Relaxed structures from a DFT study of Ca on Ga's site next to interstitial H in GaN (P63mc)

They can include metastable forms and reference structures, such as a clean host or a free molecule. Learned potentials proposed many of the starting structures, and made any amorphous part.

A periodic cell (CaGa149HN150), relaxed in HSEsol:
301
Lattice="15.8109 0 0 -7.9054 13.6926 0 0 0 15.4283" pbc="T T T"
Ga 0.013 1.792 0.004
Ga 3.165 1.821 0
Ga 6.323 1.826 -0.001
Ga 9.475 1.809 0.005
Ga 12.635 1.808 0.002
Ga 1.607 4.549 0.014
Ga 11.01 4.54 -0.001
Ga 4.749 4.563 0
Ga 3.198 7.307 0.004
Ga 6.316 7.307 0.004
Ga 4.746 10.045 0.001
Ga -1.589 10.103 -0.001
Ga 1.589 10.061 0.002
Ga -6.333 12.784 0.004
Ga 0.008 12.797 0.005
Ga 3.164 12.778 0.001
Ga 6.322 12.775 0.001
Ga -1.58 4.414 0.055
Ga 0.13 7.376 0.055
N -0.001 1.823 1.943
N 3.159 1.826 1.94
N 6.323 1.826 1.939
N 9.484 1.821 1.944
N 12.647 1.825 1.941
N 1.58 4.564 1.947
N 4.741 4.565 1.939
N 7.902 4.564 1.937
N 11.06 4.558 1.944
N 3.164 7.304 1.943
N 6.32 7.305 1.943
N 9.482 7.301 1.94
N -4.745 10.045 1.94
N -1.58 10.05 1.943
N 1.58 10.042 1.941
N 4.742 10.042 1.939
N 7.904 10.042 1.938
N -6.329 12.782 1.943
N -3.164 12.782 1.937
N 0.002 12.783 1.944
N 3.162 12.779 1.939
N 6.322 12.779 1.939
N -1.584 4.558 1.959
N 0.004 7.308 1.959
N -3.153 7.297 2.11
Ga 1.582 0.91 2.576
Ga 4.742 0.912 2.57
Ga 7.902 0.914 2.576
Ga 11.064 0.911 2.574
Ga 14.227 0.91 2.574
Ga 0.006 3.643 2.588
Ga 3.167 3.648 2.576
Ga 9.48 3.65 2.574
Ga 12.63 3.649 2.588
Ga 6.324 3.651 2.57
Ga -1.584 6.391 2.625
Ga 1.591 6.388 2.588
Ga 4.746 6.389 2.576
Ga 7.906 6.391 2.57
Ga 11.068 6.393 2.591
Ga -3.165 9.126 2.591
Ga -0.007 9.145 2.588
Ga 3.163 9.131 2.574
Ga 6.325 9.129 2.571
Ga 9.49 9.126 2.567
Ga -4.745 11.865 2.57
Ga -1.583 11.873 2.574
Ga 1.58 11.87 2.574
Ga 4.743 11.867 2.573
Ga 7.904 11.865 2.571
N 1.581 0.914 4.513
N 4.742 0.915 4.509
N 7.903 0.914 4.513
N 11.066 0.912 4.512
N 14.228 0.912 4.511
N 0.001 3.648 4.52
N 9.482 3.648 4.513
N 3.162 3.651 4.513
N 6.321 3.651 4.509
N 12.647 3.651 4.523
N 1.584 6.39 4.52
N 4.742 6.389 4.513
N 7.9 6.389 4.511
N 11.052 6.38 4.539
N -3.162 9.146 4.539
N -0.001 9.13 4.523
N 3.162 9.129 4.511
N 6.322 9.129 4.51
N 9.485 9.129 4.511
N -4.746 11.871 4.511
N -1.581 11.872 4.513
N 1.581 11.868 4.512
N 4.742 11.867 4.511
N 7.903 11.868 4.51
N -1.562 6.378 4.555
Ga -0.001 1.82 5.146
Ga 3.162 1.825 5.144
Ga 6.322 1.826 5.142
Ga 9.484 1.824 5.143
Ga 12.646 1.822 5.144
Ga 1.583 4.562 5.147
Ga 4.744 4.564 5.144
Ga 7.902 4.564 5.141
Ga -3.166 7.305 5.127
Ga 3.166 7.305 5.146
Ga 6.324 7.304 5.141
Ga 9.48 7.303 5.148
Ga -4.747 10.046 5.148
Ga 1.583 10.044 5.144
Ga 4.744 10.042 5.143
Ga 7.905 10.041 5.139
Ga -6.326 12.779 5.141
Ga -3.164 12.782 5.141
Ga -0.001 12.782 5.143
Ga 3.162 12.779 5.144
Ga 6.323 12.778 5.143
Ga -1.58 4.557 5.163
Ga 11.059 4.562 5.153
Ga 0.006 7.305 5.163
Ga -1.584 10.049 5.153
N -0.001 1.822 7.083
N 3.161 1.826 7.082
N 6.322 1.826 7.081
N 9.485 1.824 7.081
N 12.647 1.82 7.081
N -1.581 4.56 7.099
N 1.583 4.563 7.083
N 4.742 4.564 7.082
N 7.902 4.563 7.079
N 11.064 4.561 7.091
N -3.163 7.303 7.081
N 0.003 7.304 7.099
N 3.164 7.305 7.083
N 6.322 7.304 7.08
N 9.481 7.304 7.087
N -4.747 10.044 7.087
N -1.581 10.046 7.091
N 1.584 10.044 7.081
N 4.743 10.042 7.081
N 7.901 10.043 7.077
N -6.327 12.78 7.079
N -3.164 12.783 7.079
N 0 12.781 7.081
N 3.162 12.779 7.082
N 6.323 12.779 7.081
Ga 1.582 0.91 7.712
Ga 4.743 0.913 7.714
Ga 7.903 0.913 7.712
Ga 11.065 0.911 7.713
Ga 14.228 0.91 7.713
Ga 0.004 3.646 7.712
Ga 3.164 3.65 7.715
Ga 9.48 3.649 7.712
Ga 12.643 3.644 7.71
Ga 6.323 3.651 7.714
Ga -1.588 6.393 7.716
Ga 1.587 6.388 7.712
Ga 4.745 6.39 7.712
Ga 7.901 6.388 7.71
Ga 11.066 6.392 7.71
Ga -3.165 9.128 7.71
Ga 0.003 9.136 7.71
Ga 3.163 9.131 7.713
Ga 6.324 9.129 7.712
Ga 9.481 9.131 7.709
Ga -4.744 11.87 7.71
Ga -1.583 11.873 7.712
Ga 1.581 11.869 7.713
Ga 4.742 11.867 7.713
Ga 7.904 11.866 7.712
N 7.903 0.914 9.65
N 0.008 3.644 9.649
N 9.479 3.648 9.647
N 12.643 3.641 9.643
N 1.591 6.386 9.65
N 7.899 6.387 9.646
N 0.005 9.138 9.643
N 9.479 9.132 9.642
N -4.744 11.874 9.646
N -1.583 11.875 9.648
N 1.582 0.911 9.65
N 4.742 0.914 9.653
N 11.065 0.911 9.652
N 14.228 0.911 9.652
N 3.162 3.651 9.655
N 6.322 3.651 9.653
N -1.586 6.392 9.669
N 4.745 6.389 9.65
N 11.065 6.39 9.655
N -3.165 9.13 9.655
N 3.162 9.131 9.652
N 6.322 9.129 9.65
N 1.581 11.869 9.652
N 4.742 11.867 9.652
N 7.903 11.867 9.65
Ga 0.001 1.817 10.279
Ga 3.162 1.824 10.284
Ga 6.323 1.826 10.284
Ga 9.483 1.824 10.282
Ga 12.645 1.82 10.284
Ga -1.583 4.544 10.253
Ga 1.583 4.562 10.284
Ga 4.744 4.564 10.284
Ga 7.903 4.565 10.285
Ga 11.062 4.556 10.27
Ga -3.178 7.311 10.291
Ga 0.016 7.314 10.253
Ga 3.17 7.306 10.279
Ga 6.324 7.304 10.282
Ga 9.475 7.308 10.271
Ga -4.754 10.048 10.271
Ga -1.578 10.049 10.27
Ga 1.584 10.046 10.285
Ga 4.744 10.042 10.284
Ga 7.903 10.042 10.285
Ga -6.326 12.778 10.282
Ga -3.164 12.781 10.285
Ga -0.001 12.782 10.283
Ga 3.161 12.78 10.284
Ga 6.324 12.778 10.284
N 0 1.811 12.218
N 3.16 1.826 12.224
N 6.323 1.826 12.223
N 9.484 1.82 12.219
N 12.647 1.82 12.225
N -1.58 4.535 12.191
N 11.063 4.542 12.199
N 1.577 4.566 12.23
N 4.741 4.565 12.224
N 7.903 4.565 12.223
N 0.025 7.316 12.191
N 3.174 7.31 12.218
N 6.32 7.306 12.219
N 9.463 7.313 12.198
N 1.585 10.044 12.225
N 4.743 10.043 12.223
N 7.9 10.044 12.223
N -4.765 10.056 12.198
N -1.565 10.055 12.199
N -6.33 12.781 12.219
N -3.165 12.78 12.223
N 0.003 12.784 12.219
N 3.162 12.779 12.223
N 6.322 12.778 12.223
N -3.18 7.313 12.268
Ga -1.571 6.384 12.685
Ga 0.004 3.623 12.84
Ga 12.639 3.647 12.845
Ga 1.607 6.4 12.84
Ga 11.006 6.362 12.844
Ga -0.002 9.138 12.845
Ga -3.169 9.195 12.845
Ga 1.584 0.906 12.855
Ga 4.743 0.913 12.857
Ga 7.903 0.913 12.855
Ga 11.062 0.911 12.854
Ga 14.226 0.906 12.856
Ga 3.165 3.649 12.857
Ga 9.48 3.644 12.856
Ga 6.324 3.651 12.856
Ga 4.75 6.39 12.855
Ga 7.898 6.393 12.859
Ga 3.166 9.134 12.857
Ga 6.324 9.129 12.856
Ga 9.484 9.129 12.854
Ga -4.75 11.871 12.859
Ga -1.578 11.876 12.856
Ga 1.58 11.872 12.854
Ga 4.742 11.867 12.855
Ga 7.904 11.866 12.856
H -0.337 5.671 14.307
N -1.176 6.155 14.625
N 10.88 6.275 14.724
N -3.157 9.347 14.724
N 1.586 0.909 14.793
N 4.743 0.919 14.794
N 7.901 0.915 14.793
N 11.061 0.906 14.794
N 14.227 0.911 14.798
N 0.026 3.609 14.795
N 3.169 3.646 14.796
N 6.318 3.648 14.794
N 9.453 3.607 14.792
N 12.63 3.644 14.794
N 1.63 6.388 14.796
N 4.748 6.386 14.793
N 7.863 6.389 14.794
N -0.003 9.147 14.794
N 3.162 9.131 14.798
N 6.32 9.131 14.796
N 9.485 9.129 14.794
N -4.764 11.904 14.794
N -1.56 11.917 14.792
N 1.583 11.875 14.794
N 4.741 11.867 14.794
N 7.9 11.868 14.796
Ca -3.042 7.232 15.311
Ga 7.898 4.564 15.422
Ga 9.459 7.288 15.421
Ga 7.908 10.039 15.426
Ga -4.745 10.071 15.421
Ga -3.166 12.785 15.422
